DFT results

otherwise hydrogen-terminated Si(110) surface, band of the Si-H stretch of SiH bonded to three Si (2 modes per cell) at the reacting site after the step SbH3(g) → SbH2* + H* (at two bonded surface atoms (bare Si and bare Si)), cell covering 1.3 square nanometres by rev-vdW-DF2 (remark: not checked against measurements; the product may have lower forms) => per-cell infrared absorption intensity for light polarized normal to the surface 15 km/mol
α-cristobalite SiO2(101) with 4.9 single silanols per nm², band of the O-H stretch of OH bonded to Si (the higher in wavenumber of 2 such; one mode per cell) at the reacting site after the step O-H* + SiH2I2 → O-SiH2I* + HI, 1.6 nm² cell by r2SCAN+rVV10 (remark: not checked against measurements; the product may have lower forms) => per-cell infrared absorption intensity for light polarized normal to the surface 37 km/mol